Simulation summary

formula	symmetry	case	measured	theory	E$_{form}$ [eV/atom]
rhombohedral Sn$_5$Ba$_9$Br$_{16}$	R-3m	-	-	r2SCAN	-2.1
rock-salt mercury sulfide	-	-	HgS (phase not stated): formation enthalpy = -58.2 kJ/mol (298 K)	r2SCAN	-0.1
tetragonal SnIn$_2$HgP$_4$	I-4	-	-	HSE06	-0.2
cubic Hf$_2$ZnS$_4$	Fd-3m	-	-	r2SCAN	-1.5
tetragonal CdHgLi$_2$Rb$_2$S$_4$	P-4m2	-	-	r2SCAN	-1.1
tetragonal zinc germanium arsenide	P-42c	-	ZnGeAs2 (I-42d): formation enthalpy = -73.2 kJ/mol	r²SCAN+rVV10	-0.2
K3SbS3	P213	-	-	r²SCAN+rVV10	-1.2
hexagonal Ga$_2$Sc$_2$O$_5$	P6$_3$/mmc	-	-	HSE06	-2.6
orthorhombic BeKP$_3$O$_9$	P2$_1$2$_1$2$_1$	-	-	r²SCAN+rVV10	-2.5
Pd5Ag3Au4	Pmm2	-	-	r2SCAN	-0.1
monoclinic MgRbAsO$_4$	P2$_1$/m	-	-	HSE06	-2.0
K2MgGa3F12	Pn-3m	-	-	r2SCAN	-3.0
cubic molybdenum trifluoride	Pm-3m	-	-	r²SCAN+U	-2.8
monoclinic Ga$_2$InSe$_3$S	Cc	spin-restricted	-	r²SCAN+rVV10	-0.7
PtSn2O6	P42/mnm	-	-	r2SCAN	-1.4
rhombohedral Cd$_4$CeSr$_4$LiAs$_7$	R3m	spin-restricted	-	r2SCAN	-1.0
orthorhombic Fr$_4$SeCl$_2$	Cmmm	-	-	r²SCAN+rVV10	-1.7
orthorhombic Ag$_2$SrSiS$_4$	I222	-	-	r²SCANh	-1.1
trigonal WK$_{12}$O$_6$	P-3	-	-	r2SCAN	-1.2
Ti5O9(SO4)	P-1	-	-	HSE06	-2.7
BiScO4	P2/c	-	-	r2SCAN	-2.1
monoclinic BiBeCs$_4$As	P2$_1$/m	-	-	r²SCAN+rVV10	-0.5
rhombohedral Sc$_3$Ag$_2$AsTe$_4$	R-3m	-	-	r2SCAN	-1.0
orthorhombic ZnPdSc	Cmcm	-	-	r2SCAN	-0.7
tetragonal ZrSc$_4$N$_5$	I4/m	-	-	r2SCAN	-2.2
triclinic SnCd$_3$Cu$_9$Sb$_3$S$_{13}$	P1	-	-	HSE06	-0.4
orthorhombic PbCa$_2$NaSe$_3$Br	Pmmm	-	-	r2SCAN	-1.7
orthorhombic BeGeAs$_2$	Pmc2$_1$	-	-	r2SCAN	-0.2
KLuMg6Se2S6	R-3m	-	-	HSE06	-1.6
NiBe7	Fm-3m	-	-	r2SCAN	-0.1
rhombohedral SnPbS$_2$	R3m	-	-	r2SCAN	-0.5
tetragonal MoAg$_4$O$_4$	I-4	-	-	r2SCAN	-1.0